Ba2SrPd9 in C2/m, neutral Pd interstitial, 36-atom cell by r²SCAN -> maximum host-atom displacement 0.976 Å
La3LuO6 in R-3, neutral Lu interstitial, 40-atom cell by r²SCAN -> maximum host-atom displacement 0.622 Å
Y2Zn6Ge3 in P31m, neutral Ge interstitial, 33-atom cell by r²SCAN -> maximum host-atom displacement 0.617 Å
Ni$_2$Se$_3$ in R$\bar{3}$c, neutral selenium self-interstitial (Se$_\text{i}$), 30-atom cell by r²SCAN -> maximum host-atom displacement 0.252 Å
LaSnSe in I4/mmm, neutral selenium self-interstitial (Se$_\text{i}$), 30-atom cell by r²SCAN -> maximum host-atom displacement 3.544 Å
YSc$_5$S$_6$ in C2/m, neutral interstitial nitrogen atom (N$_\text{i}$), 36-atom cell by r²SCAN -> maximum host-atom displacement 0.380 Å
GaAl$_4$P$_4$As in Cm, neutral gallium self-interstitial (Ga$_\text{i}$), 30-atom cell by r²SCAN -> maximum host-atom displacement 0.240 Å
InGa$_5$N$_5$Sb in P3m1, neutral interstitial fluorine atom (F$_\text{i}$), 36-atom cell by r²SCAN -> maximum host-atom displacement 0.250 Å